DFT (r2SCAN) gives Pd2Sr3P3 [Cmcm, No. 63] a theoretical density of 5.20 g cm⁻³, a decomposition energy (negative if stable) of 34 meV per atom, a cohesive energy E_c of 4.09 eV/atom and a Fermi-level density of states of 0.33 per eV per atom. r2SCAN+rVV10 predicts that SrCu2Sb2 [P4/nmm] has a theoretical density of 6.89 g cm⁻³, a decomposition energy (negative if stable) of -10 meV per atom, a cohesive energy E_c of 3.67 eV/atom and a Fermi-level density of states of 0.28 per eV per atom. DFT (r2SCAN) gives Zr5Si3B [P63/mcm] a theoretical density of 5.80 g cm⁻³, a cohesive energy E_c of 6.28 eV/atom and a Fermi-level density of states of 0.611 per eV per atom. r2SCAN+rVV10 predicts that ZrSb [P63/mmc, No. 194] has a theoretical density of 7.00 g cm⁻³, a cohesive energy E_c of 5.19 eV/atom and a Fermi-level density of states of 0.655 per eV per atom. DFT (r2SCAN) predicts that Ni2NdSi2 [I4/mmm, No. 139] has a theoretical density of 6.76 g cm⁻³, a decomposition energy (negative if stable) of -50 meV per atom and a Fermi-level density of states of 0.61 per eV per atom. DFT (r2SCAN) gives Tm3Mg2Al [P4/mmm] a theoretical density of 6.51 g cm⁻³, a decomposition energy (negative if stable) of 14 meV per atom and a Fermi-level density of states of 0.71 per eV per atom. r2SCAN+rVV10 predicts that WBi5Ag18Se18 [P1, No. 1] has a theoretical density of 7.75 g cm⁻³ and a cohesive energy E_c of 3.16 eV/atom. DFT (r2SCAN) gives IrCaO3 [Pnma, No. 62] a theoretical density of 8.16 g cm⁻³, a decomposition energy (negative if stable) of 39 meV per atom, a cohesive energy E_c of 5.39 eV/atom and a Fermi-level density of states of 0.32 per eV per atom. DFT (r2SCAN) predicts that ScMg32Rh31Si32 [Cm] (no spin) has a theoretical density of 5.50 g cm⁻³, a cohesive energy E_c of 4.65 eV/atom and a Fermi-level density of states of 0.355 per eV per atom. r2SCAN+U predicts that V7Ga8ZnO24 [P-3m1, No. 164] has a theoretical density of 5.47 g cm⁻³ and a decomposition energy (negative if stable) of 76 meV per atom. DFT (r2SCAN) predicts that La2Sc2Si2O [I4/mmm] has a theoretical density of 4.82 g cm⁻³, a decomposition energy (negative if stable) of -80 meV per atom, a cohesive energy E_c of 5.58 eV/atom and a Fermi-level density of states of 0.41 per eV per atom. DFT (r2SCAN) predicts that Sc6N5 [C2/m, No. 12] has a theoretical density of 4.09 g cm⁻³, a decomposition energy (negative if stable) of -18 meV per atom, a cohesive energy E_c of 6.38 eV/atom and a Fermi-level density of states of 0.20 per eV per atom. DFT (r2SCAN) gives Al9Cu11 [P2/m, No. 10] a theoretical density of 5.78 g cm⁻³, a decomposition energy (negative if stable) of 5 meV per atom, a cohesive energy E_c of 3.99 eV/atom and a Fermi-level density of states of 0.21 per eV per atom. DFT (r2SCAN) gives Ir3Ru4 [P63/mmc, No. 194] (spin-restricted) a theoretical density of 16.86 g cm⁻³, a cohesive energy E_c of 6.69 eV/atom and a Fermi-level density of states of 0.809 per eV per atom. r2SCAN+rVV10 predicts that IrSr [Cmcm, No. 63] has a theoretical density of 8.45 g cm⁻³, a decomposition energy (negative if stable) of 27 meV per atom, a cohesive energy E_c of 5.04 eV/atom and a Fermi-level density of states of 0.44 per eV per atom. DFT (r2SCAN) gives Li5NiNb6O18 [P1] a theoretical density of 4.89 g cm⁻³, a decomposition energy (negative if stable) of 40 meV per atom, a cohesive energy E_c of 6.08 eV/atom and a Fermi-level density of states of 0.18 per eV per atom. r2SCAN+rVV10 predicts that W3Si4 [I4/mmm, No. 139] has a theoretical density of 11.52 g cm⁻³, a decomposition energy (negative if stable) of -3 meV per atom, a cohesive energy E_c of 6.64 eV/atom and a Fermi-level density of states of 0.15 per eV per atom. DFT (r2SCAN) predicts that Pt5P2 [C2/c] has a theoretical density of 15.92 g cm⁻³, a decomposition energy (negative if stable) of -105 meV per atom, a cohesive energy E_c of 5.45 eV/atom and a Fermi-level density of states of 0.40 per eV per atom. DFT (r2SCAN) gives Mn4Li8O11 [P1, No. 1] a theoretical density of 3.76 g cm⁻³, a decomposition energy (negative if stable) of 4 meV per atom and a cohesive energy E_c of 4.66 eV/atom. r2SCAN+rVV10 gives AlAs3O6 [Cmc21, No. 36] a theoretical density of 4.02 g cm⁻³, a decomposition energy (negative if stable) of 220 meV per atom and a cohesive energy E_c of 4.60 eV/atom. r2SCAN+rVV10 predicts that CdCu2SiSe4 [I-42m, No. 121] has a theoretical density of 5.49 g cm⁻³, a decomposition energy (negative if stable) of -1 meV per atom and a cohesive energy E_c of 3.60 eV/atom. DFT (r2SCAN) predicts that Nb2Ti3Sr4O15 [R-3m, No. 166] has a theoretical density of 5.04 g cm⁻³, a decomposition energy (negative if stable) of 31 meV per atom and a cohesive energy E_c of 6.50 eV/atom. r2SCAN+rVV10 predicts that MgCd4Te5 [I-4m2] has a theoretical density of 5.37 g cm⁻³, a decomposition energy (negative if stable) of 1 meV per atom and a cohesive energy E_c of 2.58 eV/atom. r2SCAN+rVV10 predicts that MgCdSi2P4 [I-4] has a theoretical density of 3.15 g cm⁻³, a decomposition energy (negative if stable) of -2 meV per atom and a cohesive energy E_c of 3.77 eV/atom.